First-principles data

Crystal & Symmetry & Case & Theory & Remark & Surface formation energy [J/m²] \\
\hline
YTaN₂O(010) & Pmc2₁, #26 & 10.9 Å thin film & vdW-DF-C09 & doubtful: it includes the strain energy of another functional's geometry & 1.48 \\
Nb4V2C3 & P31m & (10-10) surface, 13.7 Å film & HISS & doubtful: it includes the strain energy of another functional's geometry & 3.41 \\
CuPbAsO₄(001) & P1̄, #2 & 15.0 Å thin film & WC & doubtful: it includes the strain energy of another functional's geometry & 0.66 \\
VMn₂Co(110) & Fm3̄m, #225 & 4.0 Å thin film & MACE-MPA-0 (machine-learned potential) & - & 2.10 \\
V₅Ru₆Zn(010) & Cmmm, #65 & 12.6 Å thin film & DFT-LDA & doubtful: it includes the strain energy of another functional's geometry & 3.27 \\
SrLa₂Cu₆(101̄0) & P6/mmm, #191 & 6.4 Å thin film & BEEF-vdW & doubtful: it includes the strain energy of another functional's geometry & 1.05 \\
MgSc₂Se(112̄0) & R3̄m, #166 & 5.4 Å thin film & DFT-LDA & doubtful: it includes the strain energy of another functional's geometry & 1.09 \\
thallium gallium diselenide (TlGaSe₂) & I4/mcm, #140 & (100) slab, 4.0 Å thin film & DFT-LDA & doubtful: it includes the strain energy of another functional's geometry & 0.32 \\
TaV₂Co₅(100) & I4/mmm, #139 & 5.4 Å thin film & r²SCAN & doubtful: it includes the strain energy of another functional's geometry & 2.78 \\
La₂ScAg(110) & P4mm, #99 & 20.1 Å thin film & WC & doubtful: it includes the strain energy of another functional's geometry & 1.03 \\
Y4Ag2InGa & R-3m & (11-20) surface, 12.8 Å film & HSE12 & doubtful: it includes the strain energy of another functional's geometry & 1.12 \\
Nb₇Fe₆ μ phase(101̄1) & - & 8.4 Å thin film & r2SCAN+rVV10 & doubtful: it includes the strain energy of another functional's geometry & 2.96 \\
Cu₃Si₂(101̄1) & R3̄m, #166 & 4.6 Å thin film & GGA-PBEsol & - & 1.27 \\
Zr₄CoPd(101) & P4/mcc, #124 & 8.2 Å thin film & HSE12 & doubtful: it includes the strain energy of another functional's geometry & 1.80 \\
Nb₃Rh₇(100) & C2/m, #12 & 6.9 Å thin film & GGA-PBEsol & - & 2.65 \\
ZrAl₂Si(100) & I4/mmm, #139 & 3.8 Å thin film & PET-OMat-S (machine-learned potential) & - & 1.55 \\